Computed values

Calculations on the reaction O-H* + RuO4 → O-RuO3(OH)* at a full inhibitor layer of (dimethylamino)dimethyl(octyl)silane (bound by SiMe2(nOct)(NMe2) + H* → SiC10H23* + C2H7N; 2.8 per nm²) on amorphous SiO2 surface bearing 4.1 OH groups per nm² (A = 1.45 nm² per cell) with r2SCAN+rVV10 (remark: an unconfirmed saddle; one patch of a glass that a learned potential made; the slab has a lower form) yield a TS H···O distance, shorter reacting contact of 1.09 angstrom, a larger reactive H-O separation at the transition state of 1.37 angstrom and a reacting Ru–O bond distance at the saddle point of 2.18 angstrom. With r2SCAN+rVV10, we obtain for the reaction [C6H8]H* + RuO4 → [C6H8]ORuO2(OH)* at a full inhibitor layer of 1-hexyne (bound by BuCCH → C6H9* + ½ H2; 6.3 per nm²) on clean Ru(0001) (A = 1.57 nm² per cell) (remark: an unconfirmed saddle) a reacting H–O bond distance at the saddle point of 1.10 angstrom, a reacting C–O bond distance at the saddle point of 2.27 angstrom and a reacting C–H bond distance at the saddle point of 1.49 angstrom. Calculations on the reaction O-H* + MoO2(acac)2 → O-MoO2(acac)* + Hacac (MoO2(acac)2 = bis(acetylacetonato)dioxomolybdenum) at a full inhibitor layer of (dimethylamino)trimethylsilane (bound by SiMe3(NMe2) + H* → SiC3H9* + C2H7N; 2.7 per nm²), less one molecule per cell, on amorphous Al2O3 surface bearing 7.2 OH groups per nm² (A = 1.11 nm² per cell) with r2SCAN+rVV10 (remark: one patch of a glass that a learned potential made; the slab has a lower form) yield a TS H···O distance, shorter reacting contact of 0.96 angstrom, a larger reactive H-O separation at the transition state of 2.58 angstrom, a reacting Mo-O distance at the transition state, shortest of 3 of 2.03 angstrom and a transition-state Mo···O separation, maximum of 3 reacting pairs of 2.75 angstrom. With r2SCAN+rVV10, we obtain for the reaction [C8H17O3P]H* + RuO4 → [C8H17O3P]RuO3(OH)* at a full inhibitor layer of octylphosphonic acid (bound by OctPO3H2 → PC8H18O3* + ½ H2; 5.0 per nm²) on bare TiN(100) slab (A = 1.78 nm² per cell) (remark: its electronic state is in doubt) a TS H···O distance, shorter reacting contact of 1.03 angstrom, a larger reactive H-O separation at the transition state of 1.57 angstrom and a reacting Ru–O bond distance at the saddle point of 3.13 angstrom. Calculations on the reaction O-H* + Hf(MeCp)2Me(OMe) → O-Hf(MeCp)2Me* + MeOH (Hf(MeCp)2Me(OMe) = methoxo(methyl)bis(methylcyclopentadienyl)hafnium) at a full inhibitor layer of ethanol (bound by EtOH + OH* → C2H5O* + H2O; 5.9 per nm²), less one molecule per cell, on amorphous HfO2 with 6.7 OH per nm² (1.19 nm² cell) with r2SCAN+rVV10 (remark: a spectator ligand has slipped on or left its metal; one patch of a glass that a learned potential made) yield a TS H···O distance, shorter reacting contact of 1.14 angstrom, a larger reactive H-O separation at the transition state of 1.25 angstrom, a TS Hf···O distance, shorter reacting contact of 2.17 angstrom and a larger reactive Hf-O separation at the transition state of 2.29 angstrom. With r2SCAN+rVV10, we obtain for the reaction [C6H5N]H* + HfCp(OMe)3 → [C6H5N]Hf(C5H5)(OMe)2* + MeOH (HfCp(OMe)3 = (cyclopentadienyl)trimethoxohafnium) at a full inhibitor layer of aniline (bound by aniline → C6H6N* + ½ H2; 5.4 per nm²), less one molecule per cell, on bare Cu(111) (1.48 nm² cell) a reacting H–O bond distance at the saddle point of 1.18 angstrom, a reacting Hf–N bond distance at the saddle point of 2.26 angstrom, a reacting N–H bond distance at the saddle point of 1.29 angstrom and a reacting Hf–O bond distance at the saddle point of 2.18 angstrom. With r2SCAN+rVV10, we obtain for the reaction Ru(EtCp)2 → C14H17Ru* + H* (by C-H scission, and then H2O leaves to the gas; Ru(EtCp)2 = bis(ethylcyclopentadienyl)ruthenium) at a full inhibitor layer of pyridine (bound by pyridine → pyridine*; 1.9 per nm²), less one molecule per cell, on disordered RuO2 layer on Ru(0001), with 3.8 OH per nm² (a model of ruthenium's native oxide) (1.57 nm² cell) (remark: an unconfirmed saddle; one patch of a glass that a learned potential made) a reacting H–O bond distance at the saddle point of 1.35 angstrom, a reacting C–H bond distance at the saddle point of 1.30 angstrom and a reacting C–Ru bond distance at the saddle point of 2.40 angstrom. With r2SCAN+rVV10, we obtain for the reaction [C6H5N]H* + Hf(OiPr)4 → [C6H5N]Hf(OiPr)3* + iPrOH (Hf(OiPr)4 = tetraisopropoxohafnium) at a full inhibitor layer of aniline (bound by aniline → C6H6N* + ½ H2; 2.7 per nm²) on clean W(110) (A = 1.48 nm² per cell) (remark: an unconfirmed saddle) a reacting H–O bond distance at the saddle point of 1.18 angstrom, a reacting Hf–N bond distance at the saddle point of 2.24 angstrom, a reacting N–H bond distance at the saddle point of 1.38 angstrom and a reacting Hf–O bond distance at the saddle point of 2.20 angstrom.